Computed values

Q: What does r2SCAN give for a (010)-oriented surface of Zr2MoBCN (space group Cmcm, no. 63)?
A: The electron work function is 2.0 eV.

Task: estimate the r2SCAN result for a (001)-oriented surface of LaIr2Si (space group I41/amd, no. 141).
Answer: electron work function 3.7 eV

Q: What does r2SCAN+rVV10 give for a (013)-oriented surface of HfCoP (space group Pnma, no. 62) (no spin)?
A: The electron work function is 4.0 eV.

Task: estimate the r2SCAN result for a (100)-oriented surface of ScHf5N4 (space group C2/m, no. 12).
Answer: electron work function 3.5 eV

Q: What does r2SCAN give for a (111)-oriented surface of L12 Ni3Pd?
A: The electron work function is 4.7 eV.

Q: What does r2SCAN give for the (11-20) surface of Re7MnB16 (space group P-6m2)?
A: The electron work function is 4.9 eV.

Task: estimate the r2SCAN result for a (010)-oriented surface of Fe2CoSn (space group Cmcm, no. 63).
Answer: electron work function 4.6 eV

Task: estimate the r2SCAN result for a (151)-oriented surface of PdPtCdBi (space group Cmcm, no. 63).
Answer: electron work function 4.5 eV

Q: What does r2SCAN give for the (100) surface of LaCoGe3 (space group I4mm) (no spin)?
A: The electron work function is 4.0 eV.

Q: What does r2SCAN give for a (0001)-oriented surface of Pt3Al2Si4 (space group P-3m1, no. 164)?
A: The electron work function is 4.9 eV.

Q: What does PBEsol give for a (100)-oriented surface of AgBi2O6 (space group P42/mnm, no. 136)?
A: The electron work function is 6.9 eV.

As measured, WC (P-6m2) has a work function of 4.3 eV (approximate value).
Q: What does r2SCAN give for a (111)-oriented surface of WC (space group Pm-3m, no. 221)?
A: The electron work function is 5.2 eV.

Task: estimate the r2SCAN result for the (110) surface of LiPd2Sn (space group Fm-3m).
Answer: electron work function 4.2 eV

Task: estimate the r2SCAN result for a (201)-oriented surface of SrCuGa (space group P213, no. 198).
Answer: electron work function 3.2 eV

Task: estimate the r2SCAN+rVV10 result for a (0001)-oriented surface of Sb7Te (space group R-3m, no. 166).
Answer: electron work function 4.1 eV

Task: estimate the r2SCAN result for a (0001)-oriented surface of CaHf6C5Bi2 (space group R-3m, no. 166).
Answer: electron work function 3.1 eV

Task: estimate the r2SCAN+rVV10 result for a (0001)-oriented surface of Nb4Pb2C3 (space group P-3m1, no. 164).
Answer: electron work function 4.6 eV

Q: What does r2SCAN give for a (101)-oriented surface of Zr2Si3 (space group Pmma, no. 51)?
A: The electron work function is 4.1 eV.

Q: What does r2SCAN give for the (103) surface of Ti2RuBe (space group P4/mmm)?
A: The electron work function is 4.2 eV.

Q: What does r2SCAN give for a (310)-oriented surface of Ti4VC4N (space group I4/m, no. 87)?
A: The electron work function is 4.0 eV.

Q: What does r2SCAN give for a (111)-oriented surface of Mo3B2 (space group P4/mbm, no. 127)?
A: The electron work function is 4.8 eV.

Q: What does r2SCAN+rVV10 give for a (110)-oriented surface of C11b MoGe2?
A: The electron work function is 4.3 eV.

Q: What does LDA give for a (10-11)-oriented surface of Zr2W3Re (space group R-3m, no. 166)?
A: The electron work function is 3.4 eV.

Q: What does r2SCAN give for a (110)-oriented surface of half-Heusler HfIrAs?
A: The electron work function is 4.0 eV.